non-crystalline Ga-Zn oxide of metal composition Ga:Zn = 1:1, O atom (bonded to 2 Ga and 2 Zn; 2.85 Å from the defect) at interstitial H (charge -1; as a hydroxyl; nearest metals Zn at 2.3 Å, Zn at 2.5 Å, Zn at 2.6 Å, Zn at 2.6 Å and Ga at 2.8 Å) by r2SCAN meta-GGA (remark: not checked against measurements; a learned potential made the glass; metals trap two of the electrons; without the cell's charged background, about 0.2 eV higher per unit of positive charge; with the core hole its sign may differ) -> initial-state O 1s core-level shift (CLS) from the mean O binding energy in the defect-free film 0.46 eV, initial-state ΔBE(O 1s) vs. the same atom without the defect 0.01 eV
amorphous indium gallium zinc oxide with an atomic ratio of In:Ga:Zn = 2:1:3, O atom (bonded to 2 In, 1 Ga and 1 Zn; 2.72 Å from the defect) at an O vacancy holding one H (charge -1; as H on metal; the missing O was bonded to 2 In and 2 Zn; nearest metals In at 2.2 Å, In at 2.3 Å, Zn at 2.4 Å, Ga at 2.9 Å and Zn at 3.0 Å) by r2SCAN meta-GGA (remark: not checked against measurements; a learned potential made the glass; it may ionize in a larger cell; metals trap two of the electrons, and in HSE06 such forms are almost never as stable as charge +1; without the cell's charged background, about 0.2 eV higher per unit of positive charge; with the core hole its sign may differ) -> initial-state O 1s core-level shift (CLS) from the mean O binding energy in the defect-free film 0.11 eV, initial-state ΔBE(O 1s) vs. the same atom without the defect 0.03 eV
low-density non-crystalline InGaZnO4 (mass density 5.53 g/cm³), O atom (bonded to 2 Ga and 1 Zn; 3.26 Å from the defect) at interstitial H (charge -1; as H on metal; nearest metals Ga at 1.5 Å, Ga at 2.7 Å, Ga at 2.8 Å, Ga at 3.2 Å and Zn at 3.3 Å) by r2SCAN meta-GGA (remark: not checked against measurements; a learned potential made the glass; usually not the lowest form at this charge; includes a lasting rearrangement of the glass; without the cell's charged background, about 0.2 eV higher per unit of positive charge; with the core hole its sign may differ) -> initial-state O 1s core-level shift (CLS) from the mean O binding energy in the defect-free film 0.28 eV, initial-state ΔBE(O 1s) vs. the same atom without the defect 0.17 eV
non-crystalline Ga-Zn oxide of metal composition Ga:Zn = 1:2, O atom (bonded to 4 Zn; 3.51 Å from the defect) at an O vacancy holding two H (charge +2; as one H on metal and a hydroxyl; the missing O was bonded to 2 Ga and 1 Zn; nearest metals Ga at 1.9 Å, Ga at 1.9 Å, Ga at 2.9 Å, Zn at 3.0 Å and Zn at 3.3 Å) by r2SCAN meta-GGA (remark: not checked against measurements; a learned potential made the glass; without the cell's charged background, about 0.2 eV higher per unit of positive charge; with the core hole its sign may differ) -> initial-state O 1s core-level shift (CLS) from the mean O binding energy in the defect-free film 0.53 eV, initial-state ΔBE(O 1s) vs. the same atom without the defect 0.51 eV
amorphous In-Ga-Zn oxide (In:Ga:Zn = 1:1:4), O atom (bonded to 2 Ga and 1 Zn; 3.71 Å from the defect) at interstitial H (charge +1; as a hydroxyl; nearest metals Zn at 2.4 Å, Ga at 2.4 Å, Zn at 2.6 Å, In at 2.7 Å and Ga at 3.3 Å) by r2SCAN meta-GGA (remark: not checked against measurements; a learned potential made the glass; includes a lasting rearrangement of the glass; without the cell's charged background, about 0.2 eV higher per unit of positive charge; with the core hole its sign may differ) -> initial-state O 1s core-level shift (CLS) from the mean O binding energy in the defect-free film 0.52 eV, initial-state ΔBE(O 1s) vs. the same atom without the defect 0.11 eV
non-crystalline In-Zn oxide of metal composition In:Zn = 2:1, O atom (bonded to 3 In and 1 Zn; to 2 In and 1 Zn without the defect; 3.04 Å from the defect) at an O vacancy (charge +2; the missing O was bonded to 3 In; nearest metals In at 2.1 Å, In at 2.5 Å, In at 2.8 Å, Zn at 3.0 Å and Zn at 3.3 Å) by r2SCAN meta-GGA (remark: not checked against measurements; a learned potential made the glass; includes a lasting rearrangement of the glass; without the cell's charged background, about 0.2 eV higher per unit of positive charge; with the core hole its sign may differ) -> initial-state O 1s core-level shift (CLS) from the mean O binding energy in the defect-free film 0.36 eV, initial-state ΔBE(O 1s) vs. the same atom without the defect 0.45 eV
non-crystalline In-Zn oxide of metal composition In:Zn = 1:2, O atom (bonded to 1 In and 2 Zn; 3.03 Å from the defect) at interstitial H (charge -1; as a hydroxyl; nearest metals Zn at 2.5 Å, Zn at 2.6 Å, Zn at 2.6 Å, In at 2.7 Å and In at 2.7 Å) by r2SCAN meta-GGA (remark: not checked against measurements; a learned potential made the glass; it may ionize in a larger cell; metals trap two of the electrons, and in HSE06 such forms are almost never as stable as charge +1; includes a lasting rearrangement of the glass; without the cell's charged background, about 0.2 eV higher per unit of positive charge; with the core hole its sign may differ) -> initial-state O 1s core-level shift (CLS) from the mean O binding energy in the defect-free film -0.26 eV, initial-state ΔBE(O 1s) vs. the same atom without the defect -0.03 eV
Ga2O3 in the amorphous state, O atom (bonded to 3 Ga; 3.32 Å from the defect) at an O vacancy with one H 3.0 Å away (charge -1; as H on metal; the missing O was bonded to 3 Ga; the metals nearest to the vacant site are Ga at 1.5 Å, Ga at 1.8 Å, Ga at 2.3 Å, Ga at 3.2 Å and Ga at 3.5 Å) by r2SCAN meta-GGA (remark: not checked against measurements; a learned potential made the glass; metals trap two of the electrons; without the cell's charged background, about 0.2 eV higher per unit of positive charge; with the core hole its sign may differ) -> initial-state O 1s core-level shift (CLS) from the mean O binding energy in the defect-free film 0.56 eV, initial-state ΔBE(O 1s) vs. the same atom without the defect 0.30 eV
amorphous In-Ga-Zn oxide (In:Ga:Zn = 1:2:1), O atom (bonded to 1 In, 1 Ga and 1 Zn; 3.85 Å from the defect) at interstitial H (charge +1; as a hydroxyl; nearest metals In at 2.6 Å, Zn at 2.7 Å, In at 2.8 Å, Zn at 2.9 Å and In at 3.0 Å) by r2SCAN meta-GGA (remark: not checked against measurements; a learned potential made the glass; without the cell's charged background, about 0.2 eV higher per unit of positive charge; with the core hole its sign may differ) -> initial-state O 1s core-level shift (CLS) from the mean O binding energy in the defect-free film -0.04 eV, initial-state ΔBE(O 1s) vs. the same atom without the defect 0.12 eV
amorphous indium gallium zinc oxide with an atomic ratio of In:Ga:Zn = 10:1:1, O atom (bonded to 3 In; 3.02 Å from the defect) at an O vacancy holding one H (charge -1; as H on metal; the missing O was bonded to 3 In and 1 Ga; nearest metals In at 1.8 Å, Ga at 1.9 Å, In at 2.4 Å, In at 2.8 Å and In at 3.4 Å) by r2SCAN meta-GGA (remark: not checked against measurements; a learned potential made the glass; it may ionize in a larger cell; metals trap two of the electrons, and in HSE06 such forms are almost never as stable as charge +1; without the cell's charged background, about 0.2 eV higher per unit of positive charge; with the core hole its sign may differ) -> initial-state O 1s core-level shift (CLS) from the mean O binding energy in the defect-free film -0.22 eV, initial-state ΔBE(O 1s) vs. the same atom without the defect 0.08 eV
non-crystalline In-Zn oxide of metal composition In:Zn = 1:5, O atom (bonded to 1 In and 3 Zn; 3.07 Å from the defect) at an O vacancy holding two H (charge +2; as one H on metal and a hydroxyl; the missing O was bonded to 2 In and 2 Zn; nearest metals Zn at 1.9 Å, Zn at 1.9 Å, In at 2.6 Å, In at 2.9 Å and Zn at 3.3 Å) by r2SCAN meta-GGA (remark: not checked against measurements; a learned potential made the glass; without the cell's charged background, about 0.2 eV higher per unit of positive charge; with the core hole its sign may differ) -> initial-state O 1s core-level shift (CLS) from the mean O binding energy in the defect-free film 0.35 eV, initial-state ΔBE(O 1s) vs. the same atom without the defect 0.03 eV
amorphous indium gallium zinc oxide with an atomic ratio of In:Ga:Zn = 2:1:1, O atom (bonded to 2 In and 1 Zn; to 3 In and 1 Zn without the defect; 2.56 Å from the defect) at interstitial H (charge +1; as a hydroxyl; nearest metals Zn at 2.6 Å, In at 2.7 Å, In at 3.0 Å, In at 3.0 Å and In at 3.0 Å) by r2SCAN meta-GGA (remark: not checked against measurements; a learned potential made the glass; includes a lasting rearrangement of the glass; without the cell's charged background, about 0.2 eV higher per unit of positive charge; with the core hole its sign may differ) -> initial-state O 1s core-level shift (CLS) from the mean O binding energy in the defect-free film -0.07 eV, initial-state ΔBE(O 1s) vs. the same atom without the defect -0.35 eV
amorphous indium gallium zinc oxide with an atomic ratio of In:Ga:Zn = 1:4:1, O atom (bonded to 2 Ga and 1 Zn; 3.56 Å from the defect) at interstitial H (charge -1; as a hydroxyl; nearest metals Ga at 2.4 Å, Ga at 2.5 Å, Ga at 2.6 Å, Ga at 3.0 Å and In at 3.1 Å) by r2SCAN meta-GGA (remark: not checked against measurements; a learned potential made the glass; metals trap two of the electrons, and in HSE06 such forms are almost never as stable as charge +1; without the cell's charged background, about 0.2 eV higher per unit of positive charge; with the core hole its sign may differ) -> initial-state O 1s core-level shift (CLS) from the mean O binding energy in the defect-free film -0.29 eV, initial-state ΔBE(O 1s) vs. the same atom without the defect 0.05 eV
non-crystalline In-Zn oxide of metal composition In:Zn = 5:1, O atom (bonded to 3 In and 1 Zn; 3.98 Å from the defect) (the lower in shift of 2 such) at interstitial H (charge +1; as a hydroxyl; nearest metals In at 2.6 Å, In at 2.7 Å, In at 2.7 Å, In at 2.8 Å and In at 2.8 Å) by r2SCAN meta-GGA (remark: not checked against measurements; a learned potential made the glass; without the cell's charged background, about 0.2 eV higher per unit of positive charge; with the core hole its sign may differ) -> initial-state O 1s core-level shift (CLS) from the mean O binding energy in the defect-free film -0.19 eV, initial-state ΔBE(O 1s) vs. the same atom without the defect -0.01 eV
amorphous indium gallium zinc oxide with an atomic ratio of In:Ga:Zn = 2:1:2, O atom (bonded to 2 In and 2 Zn; to 1 In and 2 Zn without the defect; 2.72 Å from the defect) at interstitial H (charge -1; as H on metal; nearest metals Zn at 1.7 Å, Zn at 1.7 Å, In at 3.2 Å, In at 3.2 Å and Zn at 3.5 Å) by r2SCAN meta-GGA (remark: not checked against measurements; a learned potential made the glass; usually not the lowest form at this charge; without the cell's charged background, about 0.2 eV higher per unit of positive charge; with the core hole its sign may differ) -> initial-state O 1s core-level shift (CLS) from the mean O binding energy in the defect-free film -0.20 eV, initial-state ΔBE(O 1s) vs. the same atom without the defect 0.28 eV
amorphous indium gallium zinc oxide with an atomic ratio of In:Ga:Zn = 1:1:2, O atom (neighbours Zn at 1.87 Å (which has 3 O), Zn at 2.06 Å (4 O), In at 2.23 Å (5 O), In at 2.30 Å (5 O); 3.11 Å from the defect) at an O vacancy (charge +2; the missing O was bonded to 2 In and 2 Zn; nearest metals Zn at 2.3 Å, In at 2.3 Å, In at 2.4 Å, Zn at 2.9 Å and Zn at 3.2 Å) by r2SCAN meta-GGA (remark: not checked against measurements; a learned potential made the glass; includes a lasting rearrangement of the glass; without the cell's charged background, about 0.2 eV higher per unit of positive charge; with the core hole its sign may differ) -> initial-state O 1s core-level shift (CLS) from the mean O binding energy in the defect-free film 0.52 eV, initial-state ΔBE(O 1s) vs. the same atom without the defect 1.01 eV